Simulation summary

We ran LAK on r2SCAN geometries on an O atom (bonded to 1 In and 2 Ga; 3.00 Å from the defect) at an O vacancy holding one H (charge -1; as H on metal; the missing O was bonded to 2 Ga and 1 Zn; nearest metals Ga at 1.4 Å, Ga at 1.4 Å, Zn at 1.9 Å, Ga at 3.8 Å and In at 3.8 Å) in low-density amorphous structure of InGaZnO₄ at 5.24 grams per cubic centimetre (remark: such values missed their lab check; a learned potential made the glass; metals trap two of the electrons, and in HSE06 such forms are almost never as stable as charge +1) and found that its ¹⁷O NMR quadrupolar coupling parameter C_Q is 3.90 MHz.